An In atom (with a share of the trapped electrons; neighbours O at 2.10, 2.20, 2.36 and 2.37 Å; nearest metal Ga at 2.64 Å; 2.53 Å from the defect) at interstitial H (charge -1; as a hydroxyl; nearest metals Zn at 2.4 Å, Zn at 2.4 Å, In at 2.5 Å, Ga at 2.6 Å and In at 2.6 Å) in amorphous InGaZnO4 quenched at 270 K/ps was studied in LAK on r2SCAN geometries (remark: such values missed their lab check, which had only other elements; a learned potential made the glass; metals trap two of the electrons, and in HSE06 such forms are almost never as stable as charge +1), where its quadrupole coupling constant C_Q of ¹¹⁵In equals -393 MHz and its EFG asymmetry parameter η equals 0.35.